{"compound": "Ag2CO3", "space_group": "P21/m", "method": "HSE06+SOC", "carrier concentration n = p in the undoped material at 900 K [cm⁻³]": 1.4e+15}
{"compound": "CuInTe2", "space_group": "I-42d", "method": "HSE06+SOC", "carrier concentration n = p in the undoped material at 600 K [cm⁻³]": 3.3e+15, "carrier concentration n = p in the undoped material at 900 K [cm⁻³]": 1e+17}
{"compound": "rock-salt praseodymium bismuthide", "method": "r2SCAN+SOC", "remark": "The undoped crystal's own electrons and holes change the coefficient by 10 μV/K or more up to 10²⁰ per cm³ at 300 K, up to 10²¹ at 600 K and up to 10²¹ at 900 K, and the second set's often at heavier doping and lower temperature too. Those values, of which some even have their sign reversed, hang on the overlap, and on giving electrons and holes the same relaxation time. r2SCAN can close a real gap. In the DFT code and without spin-orbit coupling, HSE06 gives these bands no gap", "carrier concentration n = p in the undoped material at 300 K [cm⁻³]": 4.7e+20, "carrier concentration n = p in the undoped material at 600 K [cm⁻³]": 4.9e+20, "carrier concentration n = p in the undoped material at 900 K [cm⁻³]": 5.2e+20}
{"compound": "TlBSe₃", "space_group": "#9", "method": "r2SCAN+SOC", "remark": "The undoped crystal's own electrons and holes change the coefficient by 10 μV/K or more up to 10¹⁸ per cm³ at 900 K, and the second set's often at heavier doping and lower temperature too. Those values hang on the gap, and on giving electrons and holes the same relaxation time. r2SCAN usually makes a gap too narrow. HSE06 gives these bands a gap of 1.56 eV", "carrier concentration n = p in the undoped material at 600 K [cm⁻³]": 2.2e+15, "carrier concentration n = p in the undoped material at 900 K [cm⁻³]": 1.5e+17}
{"compound": "MoTe4Br", "space_group": "P-1", "method": "r2SCAN+SOC", "remark": "The undoped crystal's own electrons and holes change the coefficient by 10 μV/K or more up to 10¹⁹ per cm³ at 900 K, and the second set's often at heavier doping and lower temperature too. Those values, of which some even have their sign reversed, hang on the gap, and on giving electrons and holes the same relaxation time. r2SCAN usually makes a gap too narrow. HSE06 gives these bands a gap of 1.29 eV", "carrier concentration n = p in the undoped material at 600 K [cm⁻³]": 2.2e+16, "carrier concentration n = p in the undoped material at 900 K [cm⁻³]": 9.5e+17}
{"compound": "SnGe₃Te₄", "space_group": "#31", "method": "HSE06+SOC", "carrier concentration n = p in the undoped material at 300 K [cm⁻³]": 3.5e+13, "carrier concentration n = p in the undoped material at 600 K [cm⁻³]": 8.6e+16, "carrier concentration n = p in the undoped material at 900 K [cm⁻³]": 1.9e+18}
{"compound": "RhTiAs", "space_group": "#62", "method": "HSE06+SOC", "carrier concentration n = p in the undoped material at 300 K [cm⁻³]": 6.8e+19, "carrier concentration n = p in the undoped material at 600 K [cm⁻³]": 1.7e+20, "carrier concentration n = p in the undoped material at 900 K [cm⁻³]": 3.2e+20}
{"compound": "CuAuIn2Se4", "space_group": "I-42m", "method": "HSE06+SOC", "carrier concentration n = p in the undoped material at 300 K [cm⁻³]": 3.9e+16, "carrier concentration n = p in the undoped material at 600 K [cm⁻³]": 8.9e+17, "carrier concentration n = p in the undoped material at 900 K [cm⁻³]": 3.6e+18}
{"compound": "HgAg₂GeS₄", "space_group": "#7", "method": "r2SCAN+SOC", "remark": "The undoped crystal's own electrons and holes change the coefficient by 10 μV/K or more up to 10¹⁹ per cm³ at 900 K, and the second set's often at heavier doping and lower temperature too. Those values hang on the gap, and on giving electrons and holes the same relaxation time. r2SCAN usually makes a gap too narrow. HSE06 gives these bands a gap of 1.54 eV", "carrier concentration n = p in the undoped material at 600 K [cm⁻³]": 6.9e+15, "carrier concentration n = p in the undoped material at 900 K [cm⁻³]": 2.4e+17}
{"compound": "chalcostibite copper antimony disulfide", "space_group": "#62", "method": "HSE06+SOC", "carrier concentration n = p in the undoped material at 900 K [cm⁻³]": 2.1e+16}
{"compound": "RhSnS", "space_group": "P21/c", "method": "HSE06+SOC", "carrier concentration n = p in the undoped material at 300 K [cm⁻³]": 2.1e+15, "carrier concentration n = p in the undoped material at 600 K [cm⁻³]": 1.1e+18, "carrier concentration n = p in the undoped material at 900 K [cm⁻³]": 1.1e+19}
{"compound": "WSrN₃", "space_group": "#1", "method": "HSE06+SOC", "carrier concentration n = p in the undoped material at 900 K [cm⁻³]": 3.1e+15}
{"compound": "Cu2CdGeSe4", "space_group": "Pc", "method": "HSE06+SOC", "carrier concentration n = p in the undoped material at 600 K [cm⁻³]": 3e+15, "carrier concentration n = p in the undoped material at 900 K [cm⁻³]": 1.1e+17}
{"compound": "CoP2", "space_group": "P21/c", "method": "r2SCAN+SOC", "remark": "The undoped crystal's own electrons and holes change the coefficient by 10 μV/K or more up to 10¹⁹ per cm³ at 600 K and up to 10²⁰ at 900 K, and the second set's often at heavier doping and lower temperature too. Those values hang on the gap, and on giving electrons and holes the same relaxation time. r2SCAN usually makes a gap too narrow. HSE06 gives these bands a gap of 0.77 eV", "carrier concentration n = p in the undoped material at 300 K [cm⁻³]": 1.5e+15, "carrier concentration n = p in the undoped material at 600 K [cm⁻³]": 1.2e+18, "carrier concentration n = p in the undoped material at 900 K [cm⁻³]": 1.5e+19}
{"compound": "InGaS2", "space_group": "I4/mcm", "method": "r2SCAN+SOC", "remark": "The undoped crystal's own electrons and holes change the coefficient by 10 μV/K or more up to 10²⁰ per cm³ at 300 K, up to 10²⁰ at 600 K and up to 10²⁰ at 900 K, and the second set's often at heavier doping and lower temperature too. Those values, of which some even have their sign reversed, hang on the overlap, and on giving electrons and holes the same relaxation time. r2SCAN can close a real gap. HSE06 gives these bands no gap", "carrier concentration n = p in the undoped material at 300 K [cm⁻³]": 3.5e+19, "carrier concentration n = p in the undoped material at 600 K [cm⁻³]": 5e+19, "carrier concentration n = p in the undoped material at 900 K [cm⁻³]": 7.2e+19}
{"compound": "SrZn2Sb2", "space_group": "P-3m1", "method": "r2SCAN+SOC", "remark": "The undoped crystal's own electrons and holes change the coefficient by 10 μV/K or more up to 10²⁰ per cm³ at 300 K, up to 10²⁰ at 600 K and up to 10²⁰ at 900 K, and the second set's often at heavier doping and lower temperature too. Those values, of which some even have their sign reversed, hang on the overlap, and on giving electrons and holes the same relaxation time. r2SCAN can close a real gap. HSE06 gives these bands a gap of 0.13 eV", "carrier concentration n = p in the undoped material at 300 K [cm⁻³]": 1.9e+19, "carrier concentration n = p in the undoped material at 600 K [cm⁻³]": 3.1e+19, "carrier concentration n = p in the undoped material at 900 K [cm⁻³]": 4.6e+19}
{"compound": "Al₄ZnAs₄Se", "space_group": "#160", "method": "r2SCAN+SOC", "carrier concentration n = p in the undoped material at 900 K [cm⁻³]": 1.5e+15}
{"compound": "Au₂SeS", "space_group": "#8", "method": "r2SCAN+SOC", "remark": "The undoped crystal's own electrons and holes change the coefficient by 10 μV/K or more up to 10¹⁸ per cm³ at 300 K, up to 10¹⁹ at 600 K and up to 10²⁰ at 900 K, and the second set's often at heavier doping and lower temperature too. Those values, of which some even have their sign reversed, hang on the gap, and on giving electrons and holes the same relaxation time. r2SCAN usually makes a gap too narrow. HSE06 gives these bands a gap of 0.55 eV", "carrier concentration n = p in the undoped material at 300 K [cm⁻³]": 2.3e+17, "carrier concentration n = p in the undoped material at 600 K [cm⁻³]": 7e+18, "carrier concentration n = p in the undoped material at 900 K [cm⁻³]": 2.8e+19}
{"compound": "HgAsP", "space_group": "P3m1", "method": "HSE06+SOC", "carrier concentration n = p in the undoped material at 300 K [cm⁻³]": 2.1e+14, "carrier concentration n = p in the undoped material at 600 K [cm⁻³]": 2e+17, "carrier concentration n = p in the undoped material at 900 K [cm⁻³]": 2.5e+18}
{"compound": "W₃Te₂Se₄", "space_group": "#187", "method": "HSE06+SOC", "carrier concentration n = p in the undoped material at 600 K [cm⁻³]": 4e+16, "carrier concentration n = p in the undoped material at 900 K [cm⁻³]": 9.1e+17}
{"compound": "Zn₅Se₄S", "space_group": "#160", "method": "r2SCAN+SOC", "carrier concentration n = p in the undoped material at 900 K [cm⁻³]": 3.3e+14}
{"compound": "gold(I) fluoride (AuF)", "space_group": "#11", "method": "r2SCAN+SOC", "remark": "The undoped crystal's own electrons and holes change the coefficient by 10 μV/K or more up to 10²⁰ per cm³ at 300 K, up to 10²⁰ at 600 K and up to 10²⁰ at 900 K, and the second set's often at heavier doping and lower temperature too. Those values hang on the overlap, and on giving electrons and holes the same relaxation time. r2SCAN can close a real gap. HSE06 gives these bands a gap of 0.23 eV", "carrier concentration n = p in the undoped material at 300 K [cm⁻³]": 8.4e+19, "carrier concentration n = p in the undoped material at 600 K [cm⁻³]": 1.4e+20, "carrier concentration n = p in the undoped material at 900 K [cm⁻³]": 2.3e+20}
{"compound": "Rb7Au5O2", "space_group": "Immm", "method": "r2SCAN+SOC", "remark": "The undoped crystal's own electrons and holes change the coefficient by 10 μV/K or more up to 10¹⁸ per cm³ at 600 K and up to 10²⁰ at 900 K, and the second set's often at heavier doping and lower temperature too. Those values, of which some even have their sign reversed, hang on the gap, and on giving electrons and holes the same relaxation time. r2SCAN usually makes a gap too narrow", "carrier concentration n = p in the undoped material at 600 K [cm⁻³]": 1.3e+17, "carrier concentration n = p in the undoped material at 900 K [cm⁻³]": 2.4e+18}
{"compound": "Ge₈Se₇S", "space_group": "#2", "method": "r2SCAN+SOC", "remark": "The undoped crystal's own electrons and holes change the coefficient by 10 μV/K or more up to 10¹⁸ per cm³ at 900 K, and the second set's often at heavier doping and lower temperature too. Those values hang on the gap, and on giving electrons and holes the same relaxation time. r2SCAN usually makes a gap too narrow. HSE06 gives these bands a gap of 1.39 eV", "carrier concentration n = p in the undoped material at 600 K [cm⁻³]": 2.5e+15, "carrier concentration n = p in the undoped material at 900 K [cm⁻³]": 1.9e+17}
{"compound": "In2GeSe4", "space_group": "C2/m", "method": "r2SCAN+SOC", "remark": "The undoped crystal's own electrons and holes change the coefficient by 10 μV/K or more up to 10¹⁹ per cm³ at 600 K and up to 10²⁰ at 900 K, and the second set's often at heavier doping and lower temperature too. Those values, of which some even have their sign reversed, hang on the gap, and on giving electrons and holes the same relaxation time. r2SCAN usually makes a gap too narrow. HSE06 gives these bands a gap of 0.56 eV", "carrier concentration n = p in the undoped material at 300 K [cm⁻³]": 6.1e+16, "carrier concentration n = p in the undoped material at 600 K [cm⁻³]": 3.5e+18, "carrier concentration n = p in the undoped material at 900 K [cm⁻³]": 1.9e+19}
{"compound": "In₄HgAs₄Se", "space_group": "#160", "method": "HSE06+SOC", "carrier concentration n = p in the undoped material at 300 K [cm⁻³]": 1.3e+16, "carrier concentration n = p in the undoped material at 600 K [cm⁻³]": 3.6e+17, "carrier concentration n = p in the undoped material at 900 K [cm⁻³]": 1.6e+18}
{"compound": "half-Heusler SnRhTa", "method": "HSE06+SOC", "carrier concentration n = p in the undoped material at 900 K [cm⁻³]": 2.5e+16}
{"compound": "PdSO4", "space_group": "C2/c", "method": "r2SCAN+SOC", "remark": "The undoped crystal's own electrons and holes change the coefficient by 10 μV/K or more up to 10¹⁸ per cm³ at 900 K, and the second set's often at heavier doping and lower temperature too. Those values hang on the gap, and on giving electrons and holes the same relaxation time. r2SCAN usually makes a gap too narrow. HSE06 gives these bands a gap of 3.15 eV; The holes are so heavy that they may hop rather than move in bands, which the calculation assumes", "carrier concentration n = p in the undoped material at 900 K [cm⁻³]": 1.8e+17}
{"compound": "In2Te2Se", "space_group": "I41md", "method": "r2SCAN+SOC", "carrier concentration n = p in the undoped material at 900 K [cm⁻³]": 1.6e+16}
{"compound": "NbAu₃Te₂Se₂", "space_group": "#35", "method": "HSE06+SOC", "carrier concentration n = p in the undoped material at 900 K [cm⁻³]": 1.3e+16}
{"compound": "Ag₂TeSe", "space_group": "#8", "method": "r2SCAN+SOC", "remark": "The undoped crystal's own electrons and holes change the coefficient by 10 μV/K or more up to 10²¹ per cm³ at 300 K, up to 10²¹ at 600 K and up to 10²¹ at 900 K, and the second set's often at heavier doping and lower temperature too. Those values, of which some even have their sign reversed, hang on the overlap, and on giving electrons and holes the same relaxation time. r2SCAN can close a real gap. HSE06 gives these bands no gap", "carrier concentration n = p in the undoped material at 300 K [cm⁻³]": 6.9e+20, "carrier concentration n = p in the undoped material at 600 K [cm⁻³]": 7.2e+20, "carrier concentration n = p in the undoped material at 900 K [cm⁻³]": 7.8e+20}
{"compound": "Rb₂TeSe₄", "space_group": "#12", "method": "r2SCAN+SOC", "remark": "The undoped crystal's own electrons and holes change the coefficient by 10 μV/K or more up to 10¹⁸ per cm³ at 900 K, and the second set's often at heavier doping and lower temperature too. Those values hang on the gap, and on giving electrons and holes the same relaxation time. r2SCAN usually makes a gap too narrow. HSE06 gives these bands a gap of 1.62 eV", "carrier concentration n = p in the undoped material at 600 K [cm⁻³]": 3e+15, "carrier concentration n = p in the undoped material at 900 K [cm⁻³]": 2.5e+17}